crystal; symmetry; system; functional; remark; result
θ-Al2O3; -; nitrogen–nitrogen defect pair (N_{O}–N_{O}), charge +1, spin 1/2, on the O site with 3 Al at a mean 1.79 Å and the O site with 3 Al at a mean 1.79 Å, about C2h symmetry, nucleus: Al with 4 O at 1.75 to 1.80 Å, 4.56 Å from the atom with the most spin, mean of 4 alike; hybrid DFT (HSE06); this charge is never the stable one; "aluminum-27 nuclear quadrupole coupling eQV_zz/h 6.04 MHz; electric field gradient asymmetry parameter 0.40; net unpaired spin inside the atomic Voronoi polyhedron 0.001 electrons"
α-quartz SiO2; P3221; As on Si's site next to Sn on Si's site, charge 0, spin 1/2, about C1 symmetry, nucleus: O with 1 Si at 1.63 Å and 1 As at 1.75 Å, 1.75 Å from the atom with the most spin; hybrid DFT (HSE06); this charge is never the stable one; local p-channel spin population (PAW-sphere projection) 0.042 electrons
interstitial hydrogen in amorphous indium–gallium–tin–zinc oxide, In:Ga:Sn:Zn = 2:1:1:2; -; per-site values, averaged; DFT (r2SCAN); "a learned potential made the glass; not checked against measurements; in r2SCAN it would probably ionise first at some sites"; minimum one-step diffusion barrier for H hopping between metal neighbors in the -1 charge state 0.95 eV
solid W(C9H14N2)(CO)5 (C9H14N2 has SMILES C=CCN1[C-]=[N+](CC=C)CC1); -; molecular solid, P21/c, 4 f.u. per primitive cell; r2SCAN-D4//rev-vdW-DF2; "the same calculation in rev-vdW-DF2 missed its lab check on differences between like compounds; melting and decomposition are ignored; this method overstates metal-organics' vapor pressures, on average over tenfold"; "log10 of the 25 °C saturation vapor pressure in Pa -2.0; log10 of the 75 °C saturation vapor pressure in Pa 1.0; log10 of the 125 °C saturation vapor pressure in Pa 3.2; log10 of the 175 °C saturation vapor pressure in Pa 4.9; temperature for a sublimation pressure of 1 Torr 373 K"
interfacial W in the Cu(111)/Ta-TaN(0001) coincidence interface (Ta-terminated TaN, WC structure type); -; solute coverage 1 atom per 0.66 nm², 4:3 coincidence cell, 30° rotation, TaN strained -0.6% and -0.6%; DFT-PBEsol; "the same calculation in r2SCAN missed its lab check; an idealized interface, with no sites tried inside the TaN; the conductor would break within itself first"; Rice-Wang change in work of separation per solute atom, solute on the TaN fracture surface (negative if embrittling) 1.18 eV
aqueous cleavage of the Si-O bond of Si(SiH3)3-OH (a cluster model of silicon) by acid hydrolysis with H3O⁺; -; 1 M etchant, 3 more waters treated explicitly, associative channel; LC-ωPBE-D3(BJ)/SMD//B3LYP-D4; "this method missed its lab check; the change with temperature is unreliable; rough, as its top isn't a saddle; probably too high, as the hydronium must stay beside the bond"; "common logarithm of the transition-state theory (TST) rate per bond per second in 1 molar etchant at 80 °C 0.3; common logarithm of the transition-state theory (TST) rate per bond per second in 1 molar etchant at 160 °C 0.8"
amorphous Ga-Zn-O with Ga:Zn = 2:1; -; "H atom (neighbours Ga at 1.72 Å (which has 4 O), Zn at 1.73 Å (3 O); nearest O at 2.58 and 2.60 Å; H at 2.18 Å) at an O vacancy holding two H (charge 0; as two H on metals; the missing O was bonded to 2 Ga and 1 Zn; nearest metals Ga at 1.7 Å, Zn at 1.8 Å, Ga at 2.1 Å, Ga at 3.0 Å and Ga at 3.3 Å)"; DFT (r2SCAN); "such values missed their lab check, which had only other elements; a learned potential made the glass"; "C_Q (e²qQ/h) of ²H 0.053 MHz; quadrupolar asymmetry parameter ηQ 0.38"
Mn-doped wurtzite ZnO with Mn on 16.7% of cation sites; -; unstressed single-domain crystal, disorder represented by a single Zn40Mn8O48 quasirandom cell; hybrid DFT (HSE06); not checked against measurements; "elastic modulus C11 202 GPa; elastic modulus C12 119 GPa; elastic modulus C13 105 GPa; elastic modulus C33 205 GPa; elastic modulus C44 40 GPa"
amorphous InGaZnO_x (In/Ga/Zn molar ratio 1/2/1); -; "O atom (bonded to 2 Ga and 1 Zn; 3.37 Å from the defect) at an O vacancy holding one H (charge -1; as H on metal; the missing O was bonded to 2 Ga and 1 Zn; nearest metals Ga at 1.4 Å, Ga at 2.1 Å, Zn at 2.6 Å, Ga at 2.9 Å and Ga at 3.1 Å)"; DFT (r2SCAN); "such values missed their lab check; a learned potential made the glass; it may ionize in a larger cell; metals trap two of the electrons, and in HSE06 such forms are almost never as stable as charge +1"; "¹⁷O quadrupole coupling constant (C_Q) 5.56 MHz; quadrupolar asymmetry parameter ηQ 0.48"
uncovered Ir(111) surface; -; etch step CH3Cl(g) → CH3 (on 1 Ir) + Cl (on 3 Ir) (CH3Cl breaking its C-Cl bond), 1.02 nm² slab cell; r2SCAN+rVV10; -; "chlorine-carbon distance in the transition-state geometry, for the bond that breaks 2.38 angstrom; lower bound for the TS imaginary mode (magnitude) 550 1/cm"
amorphous In-Zn-O with In:Zn = 1:3; -; "In atom (neighbours O at 2.01, 2.02, 2.09 and 2.16 Å; nearest metal Zn at 2.98 Å; 2.45 Å from the defect) at an O vacancy (charge +2; the missing O was bonded to 2 In and 2 Zn; nearest metals In at 2.4 Å, In at 2.5 Å, Zn at 2.5 Å, Zn at 2.9 Å and Zn at 2.9 Å)"; HSE06 ΔSCF on r2SCAN geometries; "not checked against measurements; a learned potential made the glass; without the cell's charged background, about 0.2 eV higher per unit of positive charge"; core-electron binding energy shift ΔCEBE of In 3d from the In mean in the defect-free film 0.17 eV
reaction Rh(acac)3* → Rh(acac)2* + acac* on Rh(111) precovered with 3.2 C2H5 per nm²; -; 1.57 nm² cell, acac: acetylacetonate; harmonic transition-state theory on rev-vdW-DF2; "this method missed its lab check on clean surfaces' barriers; any barrier to entering the layer is left out; DFT didn't follow the whole path; may be too fast, as any rise to the separated fragments isn't counted"; log10 of the reactive sticking probability at 300 °C, assuming no blocking by the layer -8.5
polar orthorhombic (Pca21) HfO2 with Ce on 12.5% of the cation sites; -; biaxially strained (-2%) (111) film, single Hf28Ce4O64 SQS, coherent polarization reversal, O-crossing path through Pbcm (cation planes traversed); DFT (LDA); not checked against measurements; "activation barrier for ferroelectric switching 149.8 meV per formula unit; ΔE(reversed − initial), same dopant site occupancy 7.8 meV per formula unit; ½ΔP on switching, c-axis component 70.7 μC/cm²"
amorphous InGaZnO_x (In/Ga/Zn molar ratio 2/1/3); -; O atom (bonded to 4 In and 1 Zn at 2.10 to 2.53 Å), defect-free, melt-quenched sample 7; r2SCAN with semicore states; "such values missed their lab check; a learned potential made the glass"; ¹⁷O quadrupole coupling constant (C_Q) -0.82 MHz
the reaction Mo(CH2CHCH2)Cp(CO)2* + H* → Mo(CH2CHCH2)(CO)2* + CpH* on Mo(111); -; -; rev-vdW-DF2; "this method missed its lab check; the path may rise further; the barrier may be far too high, as the path may not begin at the reactant's lowest pose; only an estimate, as no saddle converged"; barrier height from the separately adsorbed reactants 1.74 eV
MoO2Cl2(ads) → MoO2Cl(ads) + Cl(ads) on Si-terminated Mo3Si(110), CH3-precovered at 7.4 nm⁻²; -; slab cell with a surface area of 1.35 nm²; r2SCAN+rVV10//rev-vdW-DF2; "the same calculation in rev-vdW-DF2 missed its lab check on clean surfaces' barriers; the surface itself rearranges; the layer rearranges into a higher form than its reference, and a lower one may exist; the layer has a lower arrangement that the search missed; the saddle has no imaginary mode on a rigid slab"; barrier height from the adsorbed reactant to the transition state 0.84 eV
zinc-blende InP; F-43m; germanium-on-phosphorus substitution (Ge_{P}), charge 0, spin 1/2, about C1 symmetry, nucleus: P with 4 In at 2.56 to 2.58 Å, 4.19 Å from the atom with the most spin; PBEsol on HSE06 geometries; sensitive to the k-mesh; net unpaired spin inside the atomic Voronoi polyhedron 0.058 electrons
4H-SiC; P63mc; niobium-on-silicon substitution (Nb_{Si}), 4H structure, k site of the Si sublattice, defect charge -1, 2 unpaired spins, scattering by free electrons and holes omitted, mean over crystal directions; HSE06 (partly with r2SCAN force constants) + T-matrix and Boltzmann transport; "the same calculation in r2SCAN missed its lab check on dopants that give free carriers; the defect's scattering is probably a little low; leaves out scattering by the defect's spin or reorientation; rough, as its electronic state depends on the k-points"; "defect concentration at which κ_latt(300 K) is 10% below its defect-free value 1.3e+18 cm⁻³; defect concentration at which κ_latt(300 K) is 50% below its defect-free value 3.9e+19 cm⁻³"
Zr-site co-substituted BaZrO3 perovskite (1 Zn + 2 Ta, 8-f.u. cell); -; zero-stress geometry in P4/m, lowest-energy atomic arrangement found, axes chosen so that apc ≤ bpc ≤ cpc; DFT-PBEsol; the same calculation in PBEsol on the r2SCAN+rVV10 structure missed its lab check; "clamped-ion permittivity ε∞,a 4.99; high-frequency relative permittivity ε∞ in the b direction 4.97; optical permittivity ε∞ along c 4.97"
Mo((CH3)3CNH)((CH3)3CN)N adsorbed on Mo/N-terminated β-Mo2N(001); -; -; r2SCAN+rVV10//rev-vdW-DF2; the same calculation in rev-vdW-DF2 missed its lab check; formation energy referenced to solid Mo and gas-phase CH4, NH3 and H2 3.43 eV
TiSi; Pnma; Mn solute, chemical-potential range limited by precipitation of the pure elements or by vacancies forming spontaneously, without other compounds as competing phases; DFT (r2SCAN); this method missed its lab check; "activation energy for Ti-vacancy-mediated diffusion at equilibrium under Ti-rich conditions, referenced to the most stable site 7.62 eV; equilibrium activation energy for diffusion by the Ti vacancy mechanism, relative to its most stable site (Si-rich limit) 4.75 eV"
Ga dangling bond (backed by two As and one O) with Si in place of the Ga near the interface of Al2O3 on cation-terminated In0.5Ga0.5As(001); -; bottom cation-terminated (001) In0.5Ga0.5As/Al2O3 interface #2, site 0.3 Å into In0.5Ga0.5As; hybrid DFT (HSE06); one site in one model; "net spin moment, q = 0 0.00 μ_B; shortest interatomic distance from the Si atom to a bonded neighbour, O, charge state 0 1.662 angstrom; Q(Si) from IAO analysis, charge state 0 0.50 e"
Σ = 3 [1-10] symmetric tilt boundary on (111) in face-centered cubic Au; -; extension normal to the interface at 0 K, in-plane cell vectors frozen, 12-site bicrystal, minimum width 2.9 Å, interfaces 14 Å apart, 450 eV kinetic energy cutoff, strain relative to the solute-free bicrystal length, tensile stress positive; RPBE; not fully relaxed; "normal component of stress at 15% extension 5.9 GPa; normal component of stress at 18% extension 5.3 GPa; normal component of stress at 21% extension 5.4 GPa"
F ingress at the Al-terminated (100) face of NiAl; -; F coverage 1.5 atoms/nm², from the most stable surface site to the most stable subsurface site up to 2.15 Å deep; BEEF-vdW on rescaled rev-vdW-DF2 geometries; not checked against measurements; ZPE-uncorrected overall barrier 4.66 eV